{"formula": "amorphous InGaZnO₄ quenched at 270 K/ps", "case": "In atom (bonded to 6 O; 3.12 Å from the defect) at an O vacancy with one H 2.7 Å away (charge -1; as H on metal; the missing O was bonded to 1 In, 1 Ga and 1 Zn; the metals nearest to the vacant site are In at 1.3 Å, Ga at 1.6 Å, Zn at 2.7 Å, In at 3.1 Å and Ga at 3.4 Å)", "xc": "HSE06 on r2SCAN geometries", "remark": "such values missed their lab check, which had only other elements; a learned potential made the glass; metals trap two of the electrons, and in HSE06 such forms are almost never as stable as charge +1", "quadrupole coupling C_Q of ¹¹⁵In [MHz]": 199}
{"formula": "In-Ga-Zn oxide (amorphous, 2:3:1 metal atomic ratio)", "case": "In atom (bonded to 6 O; 2.60 Å from the defect) at interstitial H (charge +1; as a hydroxyl; nearest metals In at 2.5 Å, In at 2.6 Å, In at 2.8 Å, In at 2.9 Å and Ga at 3.1 Å)", "xc": "LAK on r2SCAN geometries", "remark": "such values missed their lab check, which had only other elements; a learned potential made the glass", "quadrupole coupling C_Q of ¹¹⁵In [MHz]": 156}
{"formula": "a-In-Ga-O (cation ratio In:Ga = 3:1)", "case": "In atom (bonded to 5 O and 1 H; to 5 O without the defect; 2.03 Å from the defect) at interstitial H (charge -1; as H on metal; nearest metals In at 1.9 Å, In at 2.0 Å, Ga at 2.7 Å, In at 3.2 Å and In at 3.2 Å)", "xc": "DFT (r2SCAN)", "remark": "such values missed their lab check, which had only other elements; a learned potential made the glass; usually not the lowest form at this charge; includes a lasting rearrangement of the glass", "quadrupole coupling C_Q of ¹¹⁵In [MHz]": -253, "field-gradient asymmetry η": 0.71}
{"formula": "a-In-Ga-O (cation ratio In:Ga = 1:2)", "case": "In atom (bonded to 5 O; 3.96 Å from the defect) at an O vacancy holding one H (charge -1; as H on metal; the missing O was bonded to 2 In and 1 Ga; nearest metals Ga at 1.6 Å, In at 2.4 Å, In at 2.5 Å, Ga at 3.2 Å and Ga at 3.4 Å)", "xc": "LAK on r2SCAN geometries", "remark": "such values missed their lab check, which had only other elements; a learned potential made the glass; metals trap two of the electrons, and in HSE06 such forms are almost never as stable as charge +1; includes a lasting rearrangement of the glass", "quadrupole coupling C_Q of ¹¹⁵In [MHz]": 214}
{"formula": "amorphous In-Zn oxide (In:Zn = 1:2)", "case": "In atom (bonded to 6 O; 3.34 Å from the defect) at an O vacancy with two H 4.1 and 4.2 Å away (charge 0; as two H on metals; the missing O was bonded to 4 In; the metals nearest to the vacant site are In at 2.3 Å, In at 2.6 Å, In at 2.6 Å, In at 2.8 Å and Zn at 3.0 Å)", "xc": "HSE06 on r2SCAN geometries", "remark": "such values missed their lab check, which had only other elements; a learned potential made the glass; the sign means little, as η is near 1", "quadrupole coupling C_Q of ¹¹⁵In [MHz]": 211}
{"formula": "amorphous In-Ga oxide (In:Ga = 1:1)", "case": "In atom (bonded to 5 O; 3.54 Å from the defect) at an O vacancy holding one H (charge -1; as H on metal; the missing O was bonded to 1 In and 2 Ga; nearest metals Ga at 1.7 Å, In at 2.0 Å, Ga at 3.0 Å, Ga at 3.5 Å and Ga at 3.5 Å)", "xc": "HSE06 on r2SCAN geometries", "remark": "such values missed their lab check, which had only other elements; a learned potential made the glass; it may ionize in a larger cell; metals trap two of the electrons, and in HSE06 such forms are almost never as stable as charge +1; includes a lasting rearrangement of the glass", "quadrupole coupling C_Q of ¹¹⁵In [MHz]": -219}
{"formula": "amorphous In-Ga-Zn oxide (In:Ga:Zn = 1:4:1)", "case": "In atom (with a share of the trapped electrons; neighbours O at 2.05, 2.14, 2.34 and 2.41 Å; nearest metal Ga at 2.78 Å; 1.84 Å from the defect) at an O vacancy (charge 0; the missing O was bonded to 3 In and 1 Ga; nearest metals Ga at 1.6 Å, In at 1.8 Å, In at 2.6 Å, In at 2.7 Å and Ga at 3.2 Å)", "xc": "HSE06 on r2SCAN geometries", "remark": "such values missed their lab check, which had only other elements; a learned potential made the glass; the sign means little, as η is near 1", "quadrupole coupling C_Q of ¹¹⁵In [MHz]": -176, "field-gradient asymmetry η": 1}
{"formula": "In-Ga-Zn oxide (amorphous, 1:2:1 metal atomic ratio)", "case": "In atom (bonded to 6 O; 3.64 Å from the defect) at interstitial H (charge -1; as a hydroxyl; nearest metals Ga at 2.5 Å, Ga at 2.5 Å, Ga at 2.8 Å, In at 2.8 Å and In at 3.0 Å)", "xc": "LAK on r2SCAN geometries", "remark": "such values missed their lab check, which had only other elements; a learned potential made the glass; it may ionize in a larger cell; metals trap two of the electrons, and in HSE06 such forms are almost never as stable as charge +1; includes a lasting rearrangement of the glass", "quadrupole coupling C_Q of ¹¹⁵In [MHz]": 156}
{"formula": "a-In-Zn-O (cation ratio In:Zn = 2:1)", "case": "In atom (bonded to 5 O; to 6 O without the defect; 2.40 Å from the defect) at an O vacancy (charge +2; the missing O was bonded to 3 In and 1 Zn; nearest metals Zn at 2.0 Å, In at 2.4 Å, In at 2.5 Å, In at 2.6 Å and In at 3.3 Å)", "xc": "DFT (r2SCAN)", "remark": "such values missed their lab check, which had only other elements; a learned potential made the glass", "quadrupole coupling C_Q of ¹¹⁵In [MHz]": 180, "field-gradient asymmetry η": 0.48}
{"formula": "In-Ga-Zn oxide (amorphous, 5:1:3 metal atomic ratio)", "case": "In atom (bonded to 5 O at 2.14 to 2.16 Å), quenched sample no. 5, free of defects", "xc": "DFT (r2SCAN)", "remark": "such values missed their lab check, which had only other elements; a learned potential made the glass", "quadrupole coupling C_Q of ¹¹⁵In [MHz]": 256, "field-gradient asymmetry η": 0.12}
{"formula": "a-In-Zn-O (cation ratio In:Zn = 5:1)", "case": "In atom (bonded to 6 O at 2.04 to 2.27 Å), quenched sample no. 4, free of defects", "xc": "DFT (r2SCAN)", "remark": "such values missed their lab check, which had only other elements; a learned potential made the glass; the sign means little, as η is near 1", "quadrupole coupling C_Q of ¹¹⁵In [MHz]": -192, "field-gradient asymmetry η": 0.98}
{"formula": "In-Ga-Zn oxide (amorphous, 5:1:6 metal atomic ratio)", "case": "In atom (with a share of the trapped electrons; neighbours O at 2.07, 2.12, 2.14 and 2.16 Å; nearest metal In at 3.02 Å; 1.91 Å from the defect) at an O vacancy (charge 0; the missing O was bonded to 2 In and 2 Zn; nearest metals In at 1.8 Å, In at 1.9 Å, Zn at 2.0 Å, Zn at 2.6 Å and Ga at 3.7 Å)", "xc": "LAK on r2SCAN geometries", "remark": "such values missed their lab check, which had only other elements; a learned potential made the glass", "quadrupole coupling C_Q of ¹¹⁵In [MHz]": 89, "field-gradient asymmetry η": 0.71}
{"formula": "In-Ga-Zn oxide (amorphous, 4:1:1 metal atomic ratio)", "case": "In atom (bonded to 6 O; 3.99 Å from the defect) at interstitial H (charge -1; as a hydroxyl; nearest metals Ga at 2.4 Å, In at 2.7 Å, In at 2.7 Å, In at 2.9 Å and In at 3.1 Å)", "xc": "LAK on r2SCAN geometries", "remark": "such values missed their lab check, which had only other elements; a learned potential made the glass; metals trap two of the electrons, and in HSE06 such forms are almost never as stable as charge +1; includes a lasting rearrangement of the glass", "quadrupole coupling C_Q of ¹¹⁵In [MHz]": 177}
{"formula": "amorphous In2O3", "case": "In atom (bonded to 5 O at 2.10 to 2.20 Å), defect-free, quenched sample 6", "xc": "HSE06 on r2SCAN geometries", "remark": "such values missed their lab check, which had only other elements; a learned potential made the glass", "quadrupole coupling C_Q of ¹¹⁵In [MHz]": -188}
{"formula": "In-Ga-Zn oxide (amorphous, 3:1:1 metal atomic ratio)", "case": "In atom (bonded to 6 O at 2.16 to 2.26 Å), quenched sample no. 6, free of defects", "xc": "DFT (r2SCAN)", "remark": "such values missed their lab check, which had only other elements; a learned potential made the glass; the sign means little, as η is near 1", "quadrupole coupling C_Q of ¹¹⁵In [MHz]": -97, "field-gradient asymmetry η": 0.90}
{"formula": "In-Ga-Zn oxide (amorphous, 4:2:3 metal atomic ratio)", "case": "In atom (with a share of the trapped electrons; neighbours O at 2.18, 2.19, 2.20 and 2.30 Å; nearest metal In at 3.03 Å; 1.41 Å from the defect) at an O vacancy with one H 3.4 Å away (charge -1; as H on metal; the missing O was bonded to 1 In, 1 Ga and 2 Zn; the metals nearest to the vacant site are In at 1.4 Å, In at 2.1 Å, In at 2.1 Å, Zn at 3.0 Å and Ga at 3.4 Å)", "xc": "LAK on r2SCAN geometries", "remark": "such values missed their lab check, which had only other elements; a learned potential made the glass; metals trap two of the electrons, and in HSE06 such forms are almost never as stable as charge +1; the sign means little, as η is near 1", "quadrupole coupling C_Q of ¹¹⁵In [MHz]": -138, "field-gradient asymmetry η": 0.79}